First-principles data

Li₂Ga₇ (C2/m, No. 12) by r2SCAN+rVV10 (remark: with most of the surface rearranged) -> elongation of the equilibrium crystal shape 1.03, equilibrium morphology flatness 1.092, fractional area of the dominant set of symmetry-equivalent faces on the Wulff polyhedron 13 %, area-averaged γ of the equilibrium crystal shape (ECS) 1.00 J/m², 5 nm particle formation energy -0.074 eV atom⁻¹, equilibrium morphology sphericity 0.96
Zr3AlN (Cmcm) by r²SCAN -> elongation of the equilibrium crystal shape 1.01, equilibrium morphology flatness 1.05, fractional area of the dominant set of symmetry-equivalent faces on the Wulff polyhedron 29 %, area-averaged γ of the equilibrium crystal shape (ECS) 1.977 J/m², 5 nm particle formation energy -0.822 eV atom⁻¹, equilibrium morphology sphericity 0.95
Mg₂TaIr₃ (Cmmm, No. 65) by r²SCAN -> elongation of the equilibrium crystal shape 1.03, equilibrium morphology flatness 1.06, area-averaged γ of the equilibrium crystal shape (ECS) 2.20 J/m², 5 nm particle formation energy -0.383 eV atom⁻¹, equilibrium morphology sphericity 0.94